Calculations on Pd2HfGa (space group P63/mmc) with PBEsol yield a cell volume per atom of 17 Å^3/atom.
Calculations on Co8NiCu6 (space group P-3m1) with r2SCAN yield a cell volume per atom of 11 Å^3/atom.
Calculations on hexagonal RbDyO2 (space group P6_3/mmc) with HSE06 yield a ΔH_f of -2.8 eV atom⁻¹.
Calculations on tetragonal ordered Hf0.75Ti0.25O2 (space group I-42m) with HSE06 yield a calculated minimum direct band gap of 5.33 eV and a bandgap calculated with spin–orbit coupling (SOC) of 5.15 eV.
With r2SCAN, we obtain for monoclinic PbSbF7 (space group P2_1) a theoretical density of 4.84 g cm⁻³, a ΔE vs. competing phases of 9 meV/atom and a cohesive energy of the solid of 3.84 eV atom⁻¹.
Calculations on the (100) surface of CaSi4O9 (space group C2) with r2SCAN yield an ionization potential of 6.9 eV.
Calculations on monoclinic Sr2AuReO6 (space group P2_1/c) with r2SCAN yield a net magnetization of 0.0 μB/atom.
With r2SCAN, we obtain for rhombohedral Pd4Sb (space group R-3m) a cell volume per atom of 16 Å^3/atom.
With HSE06, we obtain for orthorhombic perovskite barium cerium oxide (space group Pnma) a calculated minimum direct band gap of 4.13 eV. In experiments on it, the band gap is 3.2 eV (perovskite).
With r2SCAN, we obtain for cubic Mg6HfO8 (space group Fm-3m) a theoretical density of 4.78 g cm⁻³, a ΔE vs. competing phases of 120 meV/atom and a cohesive energy of the solid of 5.64 eV atom⁻¹.
With r2SCAN+rVV10, we obtain for monoclinic Ca5Bi2I4 (space group P2/m) a theoretical density of 4.57 g cm⁻³, a ΔE vs. competing phases of 50 meV/atom and a cohesive energy of the solid of 3.47 eV atom⁻¹.
Calculations on monoclinic NiPd3Si4 (space group P2_1/m) with r2SCAN yield a ΔH_f of -0.5 eV atom⁻¹.
Calculations on cubic barium diselenide (space group Pa-3) with HSE06 yield a calculated minimum direct band gap of 2.77 eV.
With r2SCAN, we obtain for rhombohedral LiCuMg10Zn16Te27 (space group R3m) a shear modulus μ of 19 GPa and a Young's modulus (Y) of 49 GPa.
With HSE06, we obtain for rhombohedral Ba7Nb2O12 (space group R32) a calculated bandgap of 4.6 eV.
Calculations on cubic Sm3BiO6 (space group Ia-3) with HSEsol (remark: 4f levels left out) yield a calculated minimum direct band gap of 3.42 eV and a bandgap calculated with spin–orbit coupling (SOC) of 3.21 eV.